amorphous InGaZnO4 quenched at 270 K/ps, Zn atom (bonded to 4 O; 3.61 Å from the defect) at an O vacancy holding one H (charge -1; as H on metal; the missing O was bonded to 1 In and 3 Zn; nearest metals In at 1.6 Å, In at 1.8 Å, Zn at 2.0 Å, Zn at 3.6 Å and In at 3.9 Å) by HSE06 on r²SCAN geometries (remark: such values missed their lab check; a learned potential made the glass; metals trap two of the electrons, and in HSE06 such forms are almost never as stable as charge +1; includes a lasting rearrangement of the glass) => ⁶⁷Zn quadrupole coupling constant (C_Q) 42.5 MHz